First-principles data

formula	case	theory	remark	result
Ru(0001) surface with a 1/4 ML p(2×2) oxygen adlayer in hcp hollow sites	surface Ru atom (bonded to H, O and 9 Ru, and to C of the adsorbate; 1.0 Å below the adsorbate-free surface's top heavy atom) beside the adsorbed product of the step Pt(MeCp)Me3 → C9H15Pt* + H* (Pt(MeCp)Me3 dissociates at a C-H bond of the ring's methyl), adsorbed at an areal density of 0.99/nm²	r2SCAN ΔSCF on r2SCAN+rVV10 geometries	its lab check passed, but had no case like this; the product may have lower forms	Ru 3d5/2 core-level binding energy relative to E$_{F}$ (calibrated against one experimental peak) 280.11 eV; Ru 3d5/2 relative binding energy (substrate line set to zero) 0.12 eV; initial-state Ru 3d5/2 chemical shift referenced to the substrate signal 0.15 eV; final-state relaxation term in BE(Ru 3d5/2) − BE(substrate Ru 3d5/2) -0.03 eV
clean RuAl(110) surface	surface Ru atom (bonded to H, 6 Al and 4 Ru, and to Si of the adsorbate; 0.2 Å above the adsorbate-free surface's top heavy atom) beside reacted SiH(NMe2)3 (split into C6H18N3Si (on Ru) and H (on Ru)), adsorbed at an areal density of 1.00/nm²	PBEsol ΔSCF on r2SCAN+rVV10 geometries	its lab check passed, but had no case like this; its calibration, in a metal, may not carry over; other products may be lower	Ru 3d5/2 core-level binding energy relative to E$_{F}$ (calibrated against one experimental peak) 278.94 eV